First-principles data

[HSE06 ΔSCF on r2SCAN+rVV10 geometries] bare amorphous Al2O3, surface Al atom (bonded to 3 O, and to Cl of the adsorbate; 0.2 Å below the adsorbate-free surface's top heavy atom) beside reacted SiCl4 (split into Cl2Si (on O) and 2 × Cl (on Al)), coverage 0.90 per nm² (remark: its lab check passed, but had no case like this; one small patch, and a learned potential made the glass; other products may be lower): core-level Al 2p3/2 binding-energy shift (relative to the substrate's own line) = 0.63 eV
[PBEsol ΔSCF on r2SCAN+rVV10 geometries] bare, unpassivated (110) RuAl, surface Al atom (bonded to 6 Ru and 3 Al, and to C of the adsorbate; level with the adsorbate-free surface's top heavy atom) beside reacted CF (split into C (on Al and Ru) and F (on Al and Ru)), θ = 1.00 nm⁻² (remark: its lab check passed, but had no case like this; other products may be lower): core-level Al 2p3/2 binding-energy shift (relative to the substrate's own line) = 0.54 eV
[RPBE ΔSCF on r2SCAN+rVV10 geometries] bare, unpassivated (110) NiAl, surface Al atom (bonded to 6 Ni and 4 Al, and to C of the adsorbate; level with the adsorbate-free surface's top heavy atom) beside reacted GaEt3 (split into C4H10Ga (on Al and Ni) and C2H5 (on Al and Ni)), θ = 1.08 nm⁻² (remark: its lab check passed, but had no case like this; other products may be lower): core-level Al 2p3/2 binding-energy shift (relative to the substrate's own line) = 0.06 eV
[HSE06 ΔSCF on r2SCAN+rVV10 geometries] bare, unpassivated (10-10) AlN, surface Al atom (bonded to 3 N, and to Cl of the adsorbate; 0.1 Å above the adsorbate-free surface's top heavy atom) beside reacted BCl3 (split into BCl2 (on Al and N) and Cl (on Al)), θ = 1.08 nm⁻² (remark: its lab check passed, but had no case like this; other products may be lower): core-level Al 2p3/2 binding-energy shift (relative to the substrate's own line) = 0.18 eV